DFT results

Calculations on Cs2LiPb3I9 (P-3m1) with PET-OMAD-S (machine-learned potential) yield an E_f of -0.98 eV/atom. With PBE+D3(BJ), we obtain for WNbS4 (P-3m1) an E_f of -1.05 eV/atom. Calculations on Na4Fe4PAs3 (Pmm2) with DFT (LDA) (remark: doubtful: it includes the strain energy of another functional's geometry) yield an E_f of -0.38 eV/atom. With DFT (PBEsol), we obtain for Cu3PS4 (P21) an E_f of -0.21 eV/atom. Calculations on W3TiSe5Te3 (Pm) with PET-MAD-S 1.6 (machine-learned potential) (remark: doubtful: it includes the strain energy of another functional's geometry) yield an E_f of -0.52 eV/atom. With DFT (PBEsol), we obtain for Ta2Mo3C5 (P-6m2) an E_f of -0.24 eV/atom. Calculations on Ti2SSe3 (P3m1) with rev-vdW-DF2 yield an E_f of -1.11 eV/atom. Calculations on Cd3Zn5S8 (P3m1) with DFT (r2SCAN) yield an E_f of -0.88 eV/atom. With MACE-MPA-0 (machine-learned potential), we obtain for Na2GeO2 (C2/c) an E_f of -1.39 eV/atom. With PET-MAD-S 1.6 (machine-learned potential), we obtain for ScGaSb2 (R-3m) an E_f of -0.36 eV/atom. With SevenNet-l3i5 (machine-learned potential), we obtain for Zr3SiO8 (P4/mmm) an E_f of -2.77 eV/atom. Calculations on Zn4SnSiO8 (C2/m) with SevenNet-0 (machine-learned potential) yield an E_f of -1.71 eV/atom. When ZrSiO4 (phase not stated) is measured, the formation enthalpy is -3.5125 eV/atom (298 K). With DFT (PBEsol), we obtain for ZrSiO4 (Cm) an E_f of -3.06 eV/atom. Calculations on ZnGeS2 (P4mm) with rev-vdW-DF2 yield an E_f of -0.24 eV/atom. Calculations on ScInGa2O6 (R3) with DFT (r2SCAN) (remark: doubtful: it includes the strain energy of another functional's geometry) yield an E_f of -2.42 eV/atom. Calculations on CoAgCu4 (Cm) with DFT (PBEsol) yield an E_f of 0.22 eV/atom. Calculations on B3As2Sb (Cc) with PET-MAD-S 1.6 (machine-learned potential) yield an E_f of 0.06 eV/atom. Calculations on Ba4PbHf5O15 (P4/mmm) with WC (remark: doubtful: it includes the strain energy of another functional's geometry) yield an E_f of -3.23 eV/atom. Calculations on Pd2RuPtSi8 (Pmm2) with PET-OMat-S (machine-learned potential) yield an E_f of -0.32 eV/atom. Calculations on V2SSeTe2 (P3m1) with DFT (LDA) (remark: doubtful: it includes the strain energy of another functional's geometry) yield an E_f of -0.59 eV/atom. With DFT (PBEsol), we obtain for BaSi6N8 (Imm2) an E_f of -1.29 eV/atom. Calculations on CSiO4 (P-3m1) with DFT (r2SCAN) yield an E_f of -1.49 eV/atom. With RPBE, we obtain for NiPdSn8 (C222) (remark: doubtful: it includes the strain energy of another functional's geometry) an E_f of -0.09 eV/atom. With DFT (PBEsol), we obtain for TiWSn4 (Fdd2) an E_f of -0.11 eV/atom. With PET-OMat-S (machine-learned potential), we obtain for Al2PBi (R3m) an E_f of -0.14 eV/atom. With DFT (PBE), we obtain for MgZnTe2 (P3m1) an E_f of -0.65 eV/atom. Calculations on TaReS2Se2 (P-6m2) with PBE+D3(BJ) yield an E_f of -0.69 eV/atom. With DFT (PBEsol), we obtain for K5Cl3Br2 (Immm) an E_f of -1.93 eV/atom. With DFT (PBEsol), we obtain for Cd2Mg2ZnTe5 (R3m) an E_f of -0.55 eV/atom. Calculations on TiTaC2 (P2/m) with PBE+rVV10L (remark: doubtful: it includes the strain energy of another functional's geometry) yield an E_f of -0.84 eV/atom. Calculations on RuCo2NiSi8 (C2/m) with DFT (PBEsol) (remark: doubtful: it includes the strain energy of another functional's geometry) yield an E_f of -0.48 eV/atom. With DFT (PBE), we obtain for CaMgFeH6 (F-43m) an E_f of -0.41 eV/atom.